Calculated properties

r²SCAN predicts that monoclinic TiGeRuO6 (Pc) has an average volume per atom of 10.1 Å^3/atom.
r²SCAN predicts that orthorhombic Li4Fe3CoAs4 (Pban) has a net magnetization of 0.00 μ_B/atom.
r²SCAN gives Ta7C (C2/m) a mass density of 16.08 g/cm3, a ΔE vs. competing phases of 50 meV/atom, an E_coh of 8.13 eV/atom and an electronic DOS g(EF) of 0.89 per eV per atom.
r2SCAN+DMFT at 600 K gives monoclinic VSiO3 (C2/c) (double counting: following, bands: r2scan, kelvin: 600) a magnetic-ion contribution to the states at the poorer edge of the DMFT gap (0 if there is no gap or a wide band sets it) of 0.00 %.